{"compound": "Mg2PtO4", "space_group": "Pbam", "method": "PBEsol", "lowest zone-centre optic mode frequency (negative when imaginary) [cm-1]": 87.56, "mean high-frequency relative permittivity": 5.090, "n_avg (long-wavelength limit, mean over directions)": 2.256}
{"compound": "Al5NP3As", "space_group": "Imm2", "method": "PET-OMAD-S (machine-learned potential)", "lowest zone-centre optic mode frequency (negative when imaginary) [cm-1]": 79.82, "lattice thermal conductivity (κ_xx + κ_yy + κ_zz)/3 at 300 K [W m-1 K-1]": 18.28, "direction-averaged lattice contribution to the thermal conductivity at 300 K with every element isotopically pure [W m-1 K-1]": 18.28}
{"compound": "ordered Sn0.25Si0.375Ge0.375", "space_group": "Pm", "method": "GFN1-xTB (tight binding)", "lowest zone-centre optic mode frequency (negative when imaginary) [cm-1]": 32.81}
{"compound": "In4GeP2S", "space_group": "I-42m", "method": "PBEsol", "lowest zone-centre optic mode frequency (negative when imaginary) [cm-1]": 55.66}
{"compound": "InBiTa2O8", "space_group": "P-1", "system": "+1.6% biaxial strain in the (001) plane", "method": "r2SCAN", "lowest zone-centre optic mode frequency (negative when imaginary) [cm-1]": 47.13}
{"compound": "ordered Si0.25Ge0.75", "space_group": "R3m", "system": "-3% biaxial strain in the (0001) plane", "method": "PBEsol", "lowest zone-centre optic mode frequency (negative when imaginary) [cm-1]": 52.54}
{"compound": "Sc2InGa2N5", "space_group": "I4mm", "method": "PBEsol", "lowest zone-centre optic mode frequency (negative when imaginary) [cm-1]": -64.47}
{"compound": "MgCdZn5Se7", "space_group": "R3m", "method": "PBEsol", "lowest zone-centre optic mode frequency (negative when imaginary) [cm-1]": 22.18}
{"compound": "MgZnHg2S4", "space_group": "Cm", "method": "PBEsol", "lowest zone-centre optic mode frequency (negative when imaginary) [cm-1]": 24.96}
{"compound": "In5GaP5As", "space_group": "P3m1", "method": "MACE-MPA-0 (machine-learned potential)", "lowest zone-centre optic mode frequency (negative when imaginary) [cm-1]": 32.09}
{"compound": "Ag2CdGeSeTe3", "space_group": "Cm", "method": "r2SCAN", "lowest zone-centre optic mode frequency (negative when imaginary) [cm-1]": 27.50}
{"compound": "In4As2NP", "space_group": "Cm", "system": "at 2 GPa", "method": "PET-MAD-S 1.6 (machine-learned potential)", "lowest zone-centre optic mode frequency (negative when imaginary) [cm-1]": 41.25}